DFT results

According to HSE06 on r²SCAN+rVV10 geometries, 6-layer MoS2 with the layer registry AbA/BcB/CaC/BcB/CaC/AbA (anion positions in capital letters, lowest atomic plane first) (remark: not checked against measurements) has a projected weight of the highest-energy valence band state on layer 6 from the bottom of 6 %, a CB edge position (K point) vs. top vacuum level of -4.367 eV, a layer-resolved CBM weight (layer 1, numbered bottom to top) of 100 %, a layer-resolved CBM weight (layer 2, numbered bottom to top) of 0.00 %, a layer-resolved CBM weight (layer 3, numbered bottom to top) of 0.00 % and a layer-resolved CBM weight (layer 4, numbered bottom to top) of 0.00 %.